DFT results

We ran rev-vdW-DF2//r2SCAN+rVV10 on the reaction [C2F3O2]* + MoO2Cl2 → Cl* + [C2F3O2]MoO2Cl* at a full inhibitor layer of CF3COOH (bound by CF3COOH → C2O2F3* + ½ H2; 5.6 per nm²), less one molecule per cell, on bare TiN(100) slab (supercell area of 1.78 nm²) (remark: not checked against measurements) and found that its adsorbed-product state energy with respect to the isolated reactants is 0.92 eV.

When splitting of chemisorbed SiHF2 into adsorbed SiF2 and a hydrogen adatom on Si-terminated MoSi2(112) with the tetragonal structure is calculated with rev-vdW-DF2 (remark: not checked against measurements), the energy change of the surface reaction, each species adsorbed on its own is -0.18 eV.

When the reaction CH3Cl* → CH3* + Cl* on Mo(321) is calculated with optB88-vdW//rev-vdW-DF2 (remark: not checked against measurements), the energy change of the surface reaction, each species adsorbed on its own is -2.75 eV.

When the reaction Hf-N-H* + WF6 → Hf-N-WF5* + HF (next cycle's ligand exchange; following N-H* + HfCl4 → N-HfCl3* + HCl and then N-HfCl3* + NH3 → N-HfCl2(NH2)* + HCl and then N-HfCl2(NH2)* + NH3 → N-HfCl(NH2)2* + HCl and then N-HfCl(NH2)2* + NH3 → N-Hf(NH2)3* + HCl; the grafted Hf is bonded to one N and two NH2 of the surface) on β-Si3N4 (0001) surface with NH2 and NH densities of 6.0 and 6.0 nm⁻², respectively (surface supercell of 1.50 nm²) is calculated with r2SCAN+rVV10 (remark: not checked against measurements; other bonds change too), the reaction energy from separated reactants to separated products is -1.68 eV, the ΔE_rxn from the separated reactants to the adsorbed products, prior to desorption is -2.13 eV and the desorption energy E_des (gaseous product) is 0.45 eV.

When CH3NC(CH3)(O)NCH3(ads) → CH3NC(CH3)O(ads) + CH3N(ads) on Ru(10-11) is calculated with r2SCAN+rVV10//rev-vdW-DF2 (remark: not checked against measurements), the energy change of the surface reaction, each species adsorbed on its own is -1.41 eV.

When the reaction Ru(tmm)(CO)3 → Ru(tmm)(CO)2* + CO (Ru(tmm)(CO)3 = tricarbonyl(trimethylenemethane)ruthenium) at a full inhibitor layer of acetylacetone (enol) (bound by Hacac + OH* → C5H7O2* + H2O; 2.8 per nm²) on model of the native oxide film on cobalt, wurtzite CoO(0001) with bridging OH at a surface density of 5.7 nm⁻² (supercell area of 1.40 nm²) is calculated with rev-vdW-DF2//r2SCAN+rVV10 (remark: not checked against measurements; this method nearly closes the oxide's gap), the adsorbed-product state energy with respect to the isolated reactants is 1.55 eV and the reaction energy from the separated reactants to the separated products is 1.67 eV.

We ran rev-vdW-DF2 on Rh(CO)(ads) → Rh(ads) + CO(ads) on Rh(111) (remark: this method puts whole depositions too far uphill) and found that its energy change of the surface reaction, each species adsorbed on its own is 0.14 eV.

We ran rev-vdW-DF2 on the reaction CH4* → CH3* + H* on Al-terminated θ-CuAl2(001) precovered with 8.2 CH3 per nm² (A = 1.46 nm²) (remark: not checked against measurements; the surface itself rearranges; the layer rearranges into a higher form than its reference, and a lower one may exist) and found that its energy change of the surface reaction, each species adsorbed on its own is 1.13 eV.

We ran r2SCAN+rVV10//rev-vdW-DF2 on C2H2(ads) → CHC(ads) + H(ads) on Si-terminated Mo5Si3(110) (remark: not checked against measurements) and found that its energy change of the surface reaction, each species adsorbed on its own is 0.51 eV.

When the reaction Mo(NtBu)2(NMe2)2 → Mo(NtBu)2(NMe2)* + NMe2* (Mo(NtBu)2(NMe2)2 = bis(tert-butylimido)bis(dimethylamido)molybdenum) at a full inhibitor layer of trimethoxy(propyl)silane (bound by Si(nPr)(OMe)3 → SiC5H13O2* + CH2O* + ½ H2; 2.0 per nm²) on bare W(110) (1.48 nm² cell) is calculated with rev-vdW-DF2//r2SCAN+rVV10 (remark: not checked against measurements; a product has no bond to the surface, and might desorb; the inhibitors move aside, over an unknown barrier), the adsorbed-product state energy with respect to the isolated reactants is 1.08 eV.

We ran optB88-vdW//rev-vdW-DF2 on the reaction cyclo[C(CH2CH3)CH2CH2CHCH]* → EtCpH* + H* on Al/Co-terminated CoAl(110) (EtCpH: 1-ethylcyclopentadiene) (remark: not checked against measurements) and found that its energy change of the surface reaction, each species adsorbed on its own is -0.56 eV.

When the reaction O-H* + MoCl5 → O-MoCl4* + HCl at a full inhibitor layer of phenylphosphonic acid (bound by PhPO3H2 + OH* → PC6H6O3* + H2O; 3.4 per nm²), less one molecule per cell, on amorphous SiO2 with 4.1 OH per nm² (1.45 nm² cell) is calculated with rev-vdW-DF2//r2SCAN+rVV10 (remark: not checked against measurements; one patch of a glass that a learned potential made; the slab has a lower form), the reaction energy from the separated reactants to the separated products is 0.34 eV.

When the etch step *IrF3 + *F → IrF4(g) (the Ir is an adatom, and takes F from the terrace) on Ir(111) with a terrace F density of 8.8 per nm² (cell area 1.02 nm²) is calculated with r2SCAN+rVV10 (remark: not checked against measurements), the ΔE_r for forming the adsorbed products, before they desorb is 0.54 eV and the reaction energy to the adsorbed product in its most stable configuration found is 0.48 eV.

When the transformation of surface-bound Mo(NH)F4 into surface-bound Mo(HF)NF3 on the Mo/N-terminated (001) facet of β-phase Mo2N is calculated with RPBE//rev-vdW-DF2 (remark: this method puts whole depositions too far uphill), the energy change of the surface reaction, each species adsorbed on its own is 1.00 eV.

When the reaction P (adatom) + As (top layer) → P (top layer) + As (adatom) (an adatom's exchange into the top layer) on clean arsenic-terminated silicon (001) surface, 2×1 (surface supercell of 2.36 nm²) is calculated with RPBE//r2SCAN+rVV10 (remark: not checked against measurements), the energy of the products relative to the reactants is 0.63 eV and the ΔE to the best-site product found is -0.29 eV.

When the reaction Cl* + H* → HCl(g) (recombinative desorption) at the two atoms of one dimer (Ge-Cl and Ge-H) on otherwise H-covered Ge(001) with a (2×1) reconstruction (surface supercell of 2.56 nm²) is calculated with HSE06-D3(BJ)//r2SCAN+rVV10 (remark: not checked against measurements), the reaction energy including product desorption is 2.08 eV.

When AlH(CH3)2F* decomposition to AlH(CH3)F* + CH3* on an Al-terminated γ-TiAl(110) slab is calculated with RPBE//rev-vdW-DF2 (remark: this method puts whole depositions too far uphill), the energy change of the surface reaction, each species adsorbed on its own is 0.17 eV.

We ran ωB97M-V//r2SCAN+rVV10 on the reaction O-H* + BuCCH → O-(BuCCH·H)* (BuCCH = 1-hexyne) on amorphous HfO2 with 6.7 OH per nm² (1.19 nm² cell) (remark: not checked against measurements; one patch of a glass that a learned potential made) and found that its reaction energy with the products still adsorbed and the surface annealed, referenced to the separated reactants is -2.03 eV.

We ran optB88-vdW//rev-vdW-DF2 on the reaction CH3CH2C* → CH3CHC* + H* on Al-terminated RuAl(100) (remark: not checked against measurements) and found that its energy change of the surface reaction, each species adsorbed on its own is 0.06 eV.

We ran r2SCAN+rVV10//rev-vdW-DF2 on the reaction Ir(acac)2* → Ir(CH3C(O)CHC(CH2)O)(acac)* + H* on Si-terminated IrSi(011) (axes b < a < c) (acac: acetylacetonate) (remark: this method puts whole depositions too far uphill) and found that its energy change of the surface reaction, each species adsorbed on its own is -0.34 eV.

We ran rev-vdW-DF2//r2SCAN+rVV10 on the reaction Ru(dmbd)(CO)3 → Ru(dmbd)(CO)2* + CO* (Ru(dmbd)(CO)3 = tricarbonyl(2,3-dimethylbutadiene)ruthenium) at a full inhibitor layer of acetic acid (bound by AcOH → C2H3O2* + ½ H2; 6.7 per nm²), less one molecule per cell, on bare (111) face of copper (supercell area of 1.48 nm²) (remark: not checked against measurements; a product has no bond to the surface, and might desorb; a surface atom is drawn up, over an unknown barrier) and found that its adsorbed-product state energy with respect to the isolated reactants is 0.78 eV.

We ran optB88-vdW//rev-vdW-DF2 on the reaction cyclo[C(CH2CH3)CH2CH2CHCH]* → EtCpH* + H* on Al/Ir-terminated IrAl(110) (EtCpH: 1-ethylcyclopentadiene) (remark: not checked against measurements) and found that its energy change of the surface reaction, each species adsorbed on its own is -0.53 eV.

When the reaction C (second layer) + Si (top layer) → C (top layer) + Si (second layer) (direct exchange between the top two layers; the two bonded atoms swap places directly, with no adatom or vacancy to help) on biaxially strained (+3.0%) clean Si(001)-(2×1) (surface supercell of 2.51 nm²) is calculated with r2SCAN+rVV10 (remark: not checked against measurements; a bare dimer is flat rather than buckled in some state; on this stretched face a flat dimer may be lower; the surface rearranged as it relaxed), the energy of the products relative to the reactants is -0.78 eV.

When CH3C(CH2)NC(CH3)NC(CH3)CH3* dissociation to CH3C(CH2)NC(CH3)NC(CH2)CH3* + H* on Ni-terminated δ-Ni2Si(100) (cell axes ordered b < a < c) is calculated with rev-vdW-DF2 (remark: not checked against measurements), the energy change of the surface reaction, each species adsorbed on its own is -0.28 eV.